DFT-PBEsol run on cobalt monoboride(100) (space group Pnma, no. 62), t_film = 7.6 Å finished: surface energy γ = 3.5 J m⁻²
DFT-PBEsol run on zinc silicon phosphide (space group P3m1, no. 156), Cu(Zn) defect, with 25% copper (remark: doubtful: the k-mesh, or the interpolation on it, may be too coarse) finished: average DOS within approximately ±0.4 eV of the Fermi level = 0.221 states/eV per atom
DFT-PBE run on fluorite-type nickel disilicide finished: average DOS within approximately ±0.2 eV of the Fermi level = 0.296 states/eV per atom, mean Fermi velocity ⟨vF⟩ = 6.689 10⁵ m/s
DFT-PBEsol run on lanthanum orthoantimonate (space group Cmc21, no. 36) finished: volumetric mass density = 6.628 g/cm3, mean nearest-neighbor separation = 2.039 Å, a-axis lattice constant = 3.970 Å, unit-cell edge length b = 14.67 Å, lattice parameter c = 5.585 Å, average distance from Sb to its 6 nearest neighbors = 1.990 Å
DFT-r2SCAN run on CsCl-type potassium chloride finished: calculated energy gap = 5.8 eV; vs lab value: KCl (Fm-3m): band gap 8.4 eV (direct)
DFT-PBEsol run on Na3AsS4 (space group P-421c), (001) surface, 14.4 Å film finished: IP = 5.9 eV
PBE0@PBE run on In2GaP2As (space group Imm2, no. 44) finished: calculated direct band gap = 1.804 eV
PET-MAD-S 1.6 (machine-learned potential) run on TiTa2AlC2 (space group P3m1, no. 156) finished: Voigt–Reuss–Hill shear modulus = 112.6 GPa, Young's modulus (Voigt–Reuss–Hill average) = 269.7 GPa, elastic modulus C11 = 298.7 GPa, elastic modulus C12 = 79.05 GPa, elastic modulus C13 = 93.70 GPa, elastic modulus C33 = 218.4 GPa
RPBE run on Ti2NbN3(010) (space group Immm, no. 71), t_film = 4.3 Å finished: electron work function = 2.6 eV
DFT-PBEsol run on auricupride (AuCu3), (111) face, t_film = 6.5 Å finished: mean nearest-neighbor separation = 2.583 Å, geometric slab thickness excluding atomic radii = 4.378 Å, shortest interatomic distance d_min = 2.557 Å
DFT-PBEsol run on HfW3O8 (space group P1, no. 1) (remark: doubtful: the cell and its end members may not have kept one structure) finished: excess enthalpy over a mechanical mixture of P21/c HfO2 and P21/c WO2 = 72.48 meV atom⁻¹
PET-MAD-S 1.6 (machine-learned potential) run on MgAgN(010) (space group Pnma, no. 62), t_film = 5.4 Å finished: surface energy γ = 1.2 J m⁻²
RPBE run on Co, (111) film, about 8 Å thick, with Pd for the outermost Co finished: net magnetic moment μ = 1.0 Bohr magnetons per atom
DFT-PBEsol run on FeNiB2 (space group I-4m2), neutral Fe vacancy, 32-atom cell, from the pure elements finished: formation enthalpy = 1.9 eV
DFT-PBEsol run on Fe3NiB2 (space group Fmm2, no. 42) finished: formation energy per atom = -0.3 eV/atom
DFT-r2SCAN run on Mg4Zn2S3Te3 (space group Cm, no. 8) finished: hole effective mass mh* harmonically averaged over directions = 0.445 m_0, ω_max(Γ) of the simulation cell = 350.7 1/cm, excess enthalpy over a mechanical mixture of P3m1 Mg2STe and P3m1 Zn2STe = 8.171 meV atom⁻¹
PET-MAD-S 1.6 (machine-learned potential) run on Hf2S2SeTe (space group Pm, no. 6), Va(S)[0] defect (site 1 of 2), pure-element reservoirs, 24-atom supercell (remark: doubtful: it includes the strain energy of another functional's geometry) finished: formation enthalpy = 4.1 eV
PET-OMAD-S (machine-learned potential) run on tungsten trioxide (space group Cmcm, no. 63), vanadium substituting for tungsten, 1 out of 8 (remark: doubtful: the cells may differ in a second way, such as a distortion that only some of them made, so their differences needn't come from the stated change) finished: ΔE_sub = 1.3 eV
DFT-PBE run on Mn2AlAs (space group P21, no. 4), Si(Al) defect, with 25% silicon finished: a-axis lattice constant = 4.702 Å, unit-cell edge length b = 4.703 Å, lattice parameter c = 4.767 Å, ⟨dNN⟩ (dopant site, 13-fold coordination) = 2.694 Å, change in cell volume per atom = -1.621 %
WC run on tiemannite (mercury selenide), (110) face, t_film = 6.6 Å finished: IP = 5.3 eV; vs lab value: HgSe (F-43m): ionisation energy 5.8 eV (photoelectric threshold)
DFT-PBE run on HfSeTe, nanosheet finished: a-axis lattice constant = 3.856 Å, mean nearest-neighbor separation = 2.752 Å, vertical distance between the top and bottom atoms = 3.352 Å, average distance from Se to its 3 nearest neighbors = 2.675 Å
DFT (LDA) run on Cd3Hg3Be2Zn4S12 (space group Cm, no. 8) finished: hole effective mass mh* harmonically averaged over directions = 0.290 m_0
PBE0 run on lithium antimonide (space group Fm-3m, no. 225), Va(Li)[0] defect (next to 8 Li), 32 atoms/cell (remark: doubtful: the k-mesh, or the interpolation on it, may be too coarse) finished: calculated max. energy gap near EF = 1.265 eV; vs lab value: undoped Li3Sb (β, Fm-3m): band gap 1.25 eV
DFT-PBE run on KCd13 (space group Fm-3c, no. 226) (remark: doubtful: the k-mesh, or the interpolation on it, may be too coarse) finished: average DOS within approximately ±0.4 eV of the Fermi level = 0.232 states/eV per atom
DFT-PBEsol run on TaNbN (space group P3m1, no. 156) finished: average DOS within approximately ±0.4 eV of the Fermi level = 0.428 states/eV per atom
PET-OMat-S (machine-learned potential) run on FePdSi2(100) (space group P21, no. 4), t_film = 13.9 Å finished: surface energy γ = 1.1 J m⁻²
DFT-r2SCAN run on ThPd (space group Pnma, no. 62) finished: average DOS within approximately ±0.4 eV of the Fermi level = 0.828 states/eV per atom
HSE06@PBE run on indium(I) iodide, film with its surfaces parallel to the (010) planes, about 12 Å thick, with thallium in place of the outermost indium finished: calculated energy gap = 1.8 eV
r2SCAN+D3(BJ) run on tungstenite (tungsten disulfide) (space group P63/mmc, no. 194), nanosheet, thickness of 2 layers finished: calculated direct band gap = 1.936 eV; vs lab value: bulk WS2 (P63/mmc): smallest direct gap 1.98 eV (300 K, A exciton transition energy, exciton binding not added)
rev-vdW-DF2 run on Pb3Se2Te (space group C2/c, no. 15) (remark: doubtful: it includes the strain energy of another functional's geometry) finished: formation energy per atom = -0.5 eV/atom
PBE+D4 run on InGaC3N6 (space group R3c, no. 161) finished: hole effective mass mh* harmonically averaged over directions = 1.922 m_0
DFT-PBEsol run on GeSi2N4 (space group P21/m, no. 11), vanadium substituting for silicon (site 1 of 2), 1 out of 8 finished: a-axis lattice constant = 7.820 Å, unit-cell edge length b = 3.005 Å, lattice parameter c = 7.818 Å, ⟨dNN⟩ (dopant site, 4-fold coordination) = 1.845 Å, change in cell volume per atom = 1.857 %